compound  space group  method  remark  heat of formation [eV atom⁻¹]
TiSn₃SSe₇  P3m1  r2SCAN+rVV10  doubtful: it includes the strain energy of another functional's geometry  -0.66